Simulation summary

In4 cluster on Rh(111), unreacted with the surface | DFT (PBEsol) (remark: the same calculation in r2SCAN+rVV10 missed its lab check) | energy change on going from the flat-lying to the heaped or upright form: 1.28 eV